SevenNet-0 (machine-learned potential) predicts that NbTaO5 (space group P2/m) (biaxially strained by +1% in the (100) plane) has an E(ε) − E(0) of 2.202 meV/atom and a mean in-plane stress σ_∥ (positive = tensile) of 2.632 GPa.